Computed values

We ran PET-MAD-S 1.6 (machine-learned potential) on GaInAsSb (P3m1, trigonal) (biaxial ε∥ = -0.75%, (11-20) plane) and found that its strain-induced change in total energy is 1.111 meV/atom and its avg. in-plane stress (+ = tension) is -0.816 GPa.
When MoSbBi (I4/mmm, tetragonal) (biaxial ε∥ = +0.5%, (001) plane) is calculated with PBEsol+DMFT, the computed electronic band gap is 0.00 eV.
We ran vdW-DF2 on LaPtAs (P-6m2, hexagonal) and found that its near-Fermi-level density of states (DOS, window half-width ≈ 0.2 eV) is 0.343 states/eV per atom, its Fermi-surface average of vF is 3.074 10⁵ m/s, its G_Hill is 24.54 GPa, its Young's modulus E in the Hill approximation is 66.92 GPa, its elastic stiffness constant C11 is 133.8 GPa and its elastic stiffness constant C12 is 100.3 GPa.
We ran BEEF-vdW on MgBi2Te4 (R-3m, rhombohedral) (remark: without LO-TO splitting) and found that its top zone-centre optical mode is 192 cm⁻¹.
We ran r2SCAN on AgGaGeSe4 (I-4, tetragonal) (lattice fixed to that of AgGaSiSe4) (remark: without LO-TO splitting) and found that its top zone-centre optical mode is 280 cm⁻¹.
We ran GLLB-SC on GaB3N4 (P-43m, cubic) and found that its direction-averaged hole mass mh (harmonic mean) is 0.713 m_e.
When SrCuCl4 (I4/mcm, tetragonal) is calculated with PBEsol (remark: not the ground state; without LO-TO splitting), the top zone-centre optical mode is 287 cm⁻¹.
When Cs2AuBr (P4/mmm) is calculated with r2SCAN, the ΔEf is -1.24 eV/atom.
When Ca2PdCuP2 (P-6m2, hexagonal) is calculated with HISS, the lowest optical phonon frequency at Γ (imaginary shown as negative) is 85.58 cm⁻¹.
We ran MVS on OsAlCl6 (R-3m, rhombohedral) (lattice fixed to that of OsTlCl6) and found that its highest spin moment of any atom is 2.081 μ_B.
When BaGe2O5 (C2/c) is calculated with PBEsol, the ΔEf is -2.07 eV/atom.
We ran r2SCAN on MgBi4O8 (P-1) (-1% biaxial strain in the (001) plane) and found that its computed electronic band gap is 1.14 eV.
When Pt8Ag (I4/mmm, tetragonal) (lattice fixed to that of Pt8Cu) is calculated with r2SCAN, the mean NN distance is 2.760 Å and the mean Ag-site bond distance (CN = 12) is 2.761 Å.
When Al4AsTe3 (I4/mmm, tetragonal) is calculated with r2SCAN (remark: without LO-TO splitting), the top zone-centre optical mode is 221 cm⁻¹.
When yttrium orthoferrite (R-3c, rhombohedral) (lattice fixed to that of LaFeO3) is calculated with HSE06, the highest spin moment of any atom is 4.221 μ_B.
We ran rVV10 on Ca3Sb2S4Te2 (R-3m, rhombohedral) (remark: without LO-TO splitting) and found that its top zone-centre optical mode is 300 cm⁻¹.
When InAlSb2 (P-4m2, tetragonal) is calculated with M06-SX, the computed minimum direct band gap is 1.321 eV.
When delafossite AgAlO2 (R-3m) (-0.75% biaxial strain in the (10-10) plane) is calculated with PET-MAD-S 1.6 (machine-learned potential), the strain-induced change in total energy is 1.579 meV/atom and the avg. in-plane stress (+ = tension) is -3.148 GPa.
We ran PET-MAD-S 1.6 (machine-learned potential) on ullmannite-type IrBiSe and found that its volume per atom is 21.3 Å³/atom.
When IrCu2 (P-62m, hexagonal) is calculated with HSE06, the volume per atom is 13.2 Å³/atom.
We ran r2SCAN on PtIrGe2 (Pmc2_1, orthorhombic) and found that its volume per atom is 15.9 Å³/atom.
When LuGe2TaO8 (I-4, tetragonal) is calculated with PET-MAD-S 1.6 (machine-learned potential), the lowest optical phonon frequency at Γ (imaginary shown as negative) is 133.8 cm⁻¹, the orientation-averaged phonon thermal conductivity at room temperature is 7.390 W m-1 K-1, the lattice contribution to the thermal conductivity normal to the c axis at room temperature is 8.565 W m-1 K-1, the c-axis lattice thermal conductivity at room temperature is 5.038 W m-1 K-1 and the lattice thermal conductivity (κxx + κyy + κzz)/3 at room temperature with one isotope per element is 7.428 W m-1 K-1.
We ran HSE06 on Cd2SSe (R3m, rhombohedral) (+3% biaxial (0001) strain at constant perpendicular cell length) and found that its computed minimum direct band gap is 1.549 eV.
We ran r²SCAN+SOC on In2PtAg (P4/mmm, tetragonal) (remark: doubtful) and found that its Fermi-surface average of vF is 8.607 10⁵ m/s.
When MgPt2Ga (P4/mmm, tetragonal) is calculated with PET-OMat-S (machine-learned potential), the incompressibility is 148 GPa.
We ran r2SCAN on CdHg5Se2Te4 (C2) and found that its computed electronic band gap is 0.00 eV.
When Al4O4I3Br (Cm, monoclinic) is calculated with rVV10, the volume per atom is 19.6 Å³/atom.
When NaInSeTe (R3m, rhombohedral) is calculated with SG4, the computed minimum direct band gap is 0.455 eV.
We ran r2SCAN on LaSi2NbO8 (I-4, tetragonal) and found that its ΔEf is -3.02 eV/atom.
We ran PBEsol on CaMg2NSb (P4/mmm, tetragonal) and found that its lowest optical phonon frequency at Γ (imaginary shown as negative) is 80.05 cm⁻¹.
When In2AlAsSb2 (P3m1, trigonal) (biaxial ε∥ = +2%, (0001) plane) is calculated with PET-OMat-S (machine-learned potential), the strain-induced change in total energy is 7.044 meV/atom and the avg. in-plane stress (+ = tension) is 1.711 GPa.
When Zr6AuP2 (P-62m, hexagonal) is calculated with WC (remark: doubtful: it includes the strain energy of another functional's geometry), the ΔEf is -0.84 eV/atom.